First-principles data

According to LAK on r²SCAN geometries, a Ga atom (bonded to 4 O; 3.56 Å from the defect) at an O vacancy holding two H (charge +2; as one H on metal and a hydroxyl; the missing O was bonded to 2 In and 1 Zn; nearest metals In at 2.1 Å, Zn at 2.1 Å, In at 2.2 Å, Ga at 2.9 Å and Zn at 3.4 Å) in amorphous InGaZnO4 (cooled at 3 K/ps) (remark: such values missed their lab check; a learned potential made the glass) has a quadrupole coupling C_Q of ⁷¹Ga of 20.7 MHz.